First-principles data

1. rhombohedral Cl1 H1 O1 Th1 (#166): MACE-MPA-0+D3(BJ) (machine-learned potential) formation energy -2.5 eV per atom
2. Cd2Zn4STe2Se3 (Cm): PET-OMat-S (machine-learned potential) shear modulus (Hill average) 21.00 GPa, Young's modulus (Hill average) 54.95 GPa, highest zone-centre vibration of the computed cell 278.8 cm⁻¹, energy of mixing from Cd2Zn4STe5 and Cd2Zn4SSe5 in the Cm structure 3.156 meV/atom, Poisson's ratio (Hill average) 0.308, longitudinal speed of sound in a polycrystal 3.822 km/s
3. orthorhombic Ag1 F5 Zn2 (#63): GGA-PBEsol volume 13 Å³ per atom
4. orthorhombic Br4 Cs1 Cu2 Li1 (#23): GGA-PBEsol elastic Debye temperature 108.6 K
5. rhombohedral Ba1 P2 Zr1 (#166), (11-20) face, 5.9-Å-thick slab: r²SCAN mean distance to the nearest neighbour 2.729 Å, distance between the film's outermost nuclei 4.654 Å, shortest distance between two atoms 2.531 Å
6. trigonal Al3 Cu2 (#164), Cd_Cu defect, 1 of 12 replaced: r²SCAN density of states within about 0.4 eV of the Fermi level 0.251 states/eV per atom
7. monoclinic Co3 Ni2 Ru2 (#8), (010) face, 5.3-Å-thick slab: PBEsol+DMFT largest lasting moment of a d shell in the paramagnet 1.102 μB, largest instantaneous moment of a d shell 1.714 μB, mass enhancement of the quasiparticles 2.268
8. trigonal In1 Se3 Y1 (#156), freestanding sheet, 2-layer stack: r2SCAN+D3(BJ) computed band gap 0.0 eV
9. rhombohedral B2 O6 Pb1 Zr1 (#148): HSE computed widest gap near the Fermi level 5.440 eV, computed gap between filled and empty levels 5.440 eV
10. tetragonal B1 Ca1 Ru2 Si1 Sn1 (#99): r²SCAN density 6.653 g/cm³, mean distance to the nearest neighbour 2.384 Å, mean distance from Si to its 5 nearest neighbours 2.492 Å, mean distance from Sn to its 5 nearest neighbours 2.749 Å
11. Ni3In (Pm-3m), Ru substituting for In, 12.5% Ru: GGA-PBEsol density of states within about 0.4 eV of the Fermi level 1.185 states/eV per atom, spin polarisation near the Fermi level -2.11 %, largest spin moment on one atom 0.029 μB
12. trigonal Cs1 F6 La1 Pb1 (#143), neutral Li_i defect, 27-atom simulation cell: AM05 net spin moment of the cell 1 μB, largest spin moment on one atom 0.065 μB